First-principles data

r²SCAN gives wolframite-type VInO₄ [P2/c] (-1.5% biaxial strain in the (001) plane) a static dielectric constant of 31.9.
LDA gives cubic PdCu₇ intermetallic [Fm-3m] a density of states within about 0.2 eV of the Fermi level of 0.291 states/eV per atom.
PBEsol+D3(BJ) predicts that hexagonal ZnSr₃Ge₃Si₂ [P-62m] has a formation energy of -0.40 eV per atom.
r²SCAN gives cubic barium strontium gold arsenide BaSrAuAs [F-43m] (on the lattice of BaSrAuSb) a mean distance to the nearest neighbour of 3.502 Å and a mean distance from the As site to its 8 nearest neighbours of 3.502 Å.
LDA gives orthorhombic magnesium zinc oxide Mg₃ZnO₄ [Cmmm] (at 4 GPa) a calculated smallest direct gap of 3.628 eV.
rMS-RPBEl predicts that rhombohedral ZrTaFeAl₃ intermetallic [R3m] has a density of states within about 0.2 eV of the Fermi level of 0.625 states/eV per atom, a spin polarisation near the Fermi level of -0.33 % and a largest spin moment on one atom of 2.077 μB.
MACE-MPA-0 (machine-learned potential) predicts that cubic calcium scandium oxide Ca₂Sc₆O [Fm-3m] has a shear modulus (Hill average) of 12.82 GPa, a Young's modulus (Hill average) of 35.27 GPa, an elastic constant C11 of 49.71 GPa, an elastic constant C12 of 45.77 GPa, an elastic constant C44 of 33.89 GPa and a Poisson's ratio (Hill average) of 0.375.
PBEsol predicts that tetragonal HfCdZn intermetallic [P4/nmm] (on the lattice of HfAgZn) has a resistivity from phonons at 300 K (in the basal plane) of 37.92 μΩ cm, a resistivity from phonons at 300 K (along c) of 60.81 μΩ cm, an electron-phonon coupling constant λ of 0.863 and an electrons' mean free path at 300 K of 4.076 nm.
PBEsol+D3 gives γ-InSe [R3m] (+1.5% uniaxial strain along [1-100]) (remark: doubtful: the gap is so narrow that the bands may be crossed or inverted) a calculated smallest direct gap of 0.143 eV. Experimentally, unstrained InSe (rhombohedral, R3m) has a smallest direct gap of 1.35 eV.
r²SCAN gives orthorhombic yttrium hafnium boride YHfB₄ [Immm] a density of states within about 0.2 eV of the Fermi level of 0.187 states/eV per atom, a Drude plasma energy (mean over directions) of 5.257 eV and a resistivity times mean free path, ρλ (mean over directions) of 14.01 10⁻¹⁶ Ω m².
AM05 gives Y2MnV3Al4C2 [Fmmm] (remark: not the ground state) a magnetic moment of 0.16 μB per atom.
r²SCAN predicts that rhombohedral Ge₇Si₃ [R3m] (+1.6% biaxial strain in the (11-20) plane) has a lowest optical phonon at the zone centre (negative if imaginary) of 54.96 cm⁻¹.